{"formula": "α-alumina", "case": "vanadium-for-aluminum substitution, charge 0, spin 1, about C3 symmetry, nucleus: Al with 6 O at 1.85 to 1.99 Å, 2.69 Å from the atom with the most spin", "xc": "r²SCAN on HSE06 geometries", "aluminum-27 nuclear quadrupole coupling eQV_zz/h [MHz]": 2.67, "spin-up minus spin-down electron count in the atom's Voronoi cell [electrons]": 0.000}
{"formula": "amorphous Si2N2O terminated with 1.7 NH2, 3.4 OH and 3.4 NH per nm²", "case": "Br atom (bonded to Hf; one of 4 alike) of intact adsorbed HfBr4, 0.85 nm⁻² coverage", "xc": "HSE06 ΔSCF on r²SCAN+rVV10 geometries", "remark": "its lab check passed, but had no case like this; one small patch, and a learned potential made the glass; the surface is metastable, as it has a lower form", "BE(Br 3d5/2) relative to E_vac of the surface prior to adsorption (single-line experimental calibration) [eV]": 73.90}
{"formula": "the reaction CH2C* → CHC* + H* on Al/Cu-terminated η2-CuAl(001) (axes b < c < a)", "xc": "RPBE//rev-vdW-DF2", "remark": "not checked against measurements", "reaction energy with each species adsorbed separately [eV]": 0.63}
{"formula": "additional palladium atom in the amorphous Ti42Si8N50 matrix", "case": "geometry-optimized from the largest cavities, site average", "xc": "PBEsol on r²SCAN geometries", "remark": "the same calculation in r2SCAN missed its lab check; a learned potential made the glass; the glass settled further at some sites; single hops understate the barrier to diffusion", "migration barrier of the lowest-energy single hop, relative to its starting site [eV]": 1.34}